Simulation summary

We ran optB86b-vdW on r²SCAN geometries on copper replacing carbon in WC (tungsten carbide) [No. 187] (remark: not checked against measurements) and found that its solution energy (against bulk Cu and diamond) is 6.33 eV. We ran r2SCAN meta-GGA on an N atom (bonded to 6 Ti at 2.09 to 2.13 Å; 4.2 Å into the electrode from the electrode's outer plane) in a stack of sandwich of non-crystalline SiO2 between TiN(001) slabs (oxygen content raised by 1.7 atoms per nm²) (remark: one small model of the interface) and found that its Bader charge of N (ground state) is -1.84 e. When an O vacancy with 2 La in place of 2 Hf beside it near the interface of monoclinic HfO2(001) on amorphous SiO2 (0.7 Å into the monoclinic HfO2 from interface 1) is calculated with TASK (remark: one site in one model; the same calculation in HSE06 missed its lab check), the transition level above valence band of monoclinic HfO2 (0/-1) is 4.85 eV, the transition level above valence band of monoclinic HfO2 (-1/-2) is 5.37 eV and the transition level above valence band of monoclinic HfO2 (-2/-3) is 5.43 eV. We ran r2SCAN meta-GGA on an O atom (bonded to 2 Ga; to 2 Ga and 1 Zn without the defect; 2.41 Å from the defect) at an O vacancy holding one H (charge -1; as H on metal; the missing O was bonded to 1 In, 2 Ga and 1 Zn; nearest metals Ga at 1.9 Å, Ga at 2.2 Å, In at 2.3 Å, Ga at 2.9 Å and Zn at 3.0 Å) in InGaZnO4 in a low-density amorphous state at 4.75 g/cm³ (remark: not checked against measurements; a learned potential made the glass; metals trap two of the electrons, and in HSE06 such forms are almost never as stable as charge +1; without the cell's charged background, about 0.2 eV higher per unit of positive charge; with the core hole its sign may differ) and found that its initial-state O 1s binding-energy shift (relative to its element's mean in the defect-free film) is -1.09 eV and its initial-state O 1s binding-energy shift (relative to the same atom without the defect) is -0.41 eV. When substitutional Cu on the Ru site at the Σ3 (111)[1-10] symmetric tilt grain boundary of CsCl-type RuAl (one segregated atom for every 0.62 nm² of boundary) is calculated with DFT (PBEsol) (remark: not checked against measurements), the segregation energy from a substitutional site in bulk RuAl (negative if bound) (most stable site) is 0.03 eV. We ran PBEsol + Boltzmann transport with a constant relaxation time on yttrium platinum phosphide (YPtP) [No. 187] (geometry optimized at the r²SCAN level) (remark: the same calculation in r2SCAN missed its lab check on Hall coefficients for a constant mean free path; a component's sign depends on the scattering that is assumed) and found that its ordinary weak-field Hall coefficient at 295 K (negative if electron-like) (field along a) is 0.467 ×10⁻¹⁰ m³/C, its ordinary weak-field Hall coefficient at 295 K (negative if electron-like) (field along c) is 13.6 ×10⁻¹⁰ m³/C and its ordinary weak-field Hall coefficient at 295 K (negative if electron-like) (averaged over directions) is 4.86 ×10⁻¹⁰ m³/C. We ran r2SCAN meta-GGA on a vacancy of C next to a vacancy of C in 4H-SiC [P63mc] (4H polytype, charge +2, on the C site with 4 Si at 1.89 Å and the C site with 4 Si at 1.88 to 1.90 Å) (remark: the vacancy's electrons may be shared out unevenly) and found that its Bader charge of Si (one atom 3.3 Å from the defect's centre) is 2.06 e, its Bader charge of C (mean over 2 atoms 3.4 Å from the defect's centre) is -2.69 e, its Bader charge of C (mean over 4 atoms 4.0 Å from the defect's centre) is -2.69 e and its Bader charge of C (one atom 4.5 Å from the defect's centre) is -2.67 e. We ran RPBE at r²SCAN's lattice on F on O's site next to N on O's site in cubic Y2O3 [Ia-3] (charge 0, C1 symmetry, local vibrational mode: the only one) (remark: its lab check passed, but had no case like this; may lie within the host's longitudinal optical band) and found that its harmonic wavenumber is 645 cm-1. We ran HSE06 hybrid DFT on Al on Ti's site next to a vacancy of O in anatase TiO2 [I41/amd] (charge +2, spin 1/2, about C1 symmetry, nucleus: O with 3 Ti at 1.93 to 2.00 Å, 2.71 Å from the atom with the most spin) (remark: the defect's images may have set the spin's place) and found that its principal ¹⁷O hyperfine value (smallest in size) is -2.05 MHz, its principal ¹⁷O hyperfine value (middle in size) is -2.20 MHz, its principal ¹⁷O hyperfine value (largest in size) is -21.1 MHz and its core-polarization part of the isotropic ¹⁷O hyperfine coupling is 5.23 MHz. We ran ωB97X-D3(BJ) on gaseous HfCp(OH)2⁺ (singlet, cation of: (cyclopentadienyl)dihydroxohafnium) and found that its zero-point energy is 3.027 eV. When an Pb atom inserted into amorphous Al2O3 (averaged over cells with only the lowest-energy site of each counted) is calculated with DD-PBE0 on r²SCAN geometries (remark: not checked against measurements; a learned potential made the glass; charge or spin leaves the guest in some cells), the transition level above valence band (+2/0) is 4.86 eV. When the intermediate in the aqueous cleavage of the Si-Si bond of Si(SiH3)(PH2)(OH)-SiH3 (a cluster model of silicon with phosphorus) by water (3 further explicit waters, in pure water, associative path; at this point: adduct) is calculated with B3LYP-D4/C-PCM, the Si-Si distance (bond to the leaving group) is 2.512 Å.